DFT results

arsenic–tantalum neutral-atom pair in isolation, lowest electronic state found, classical scattering by the repulsive part of the potential, by centre-of-mass energy by scalar-relativistic CCSD(T) (remark: not checked against measurements) => transport cross section at 100 eV 4.69 Å²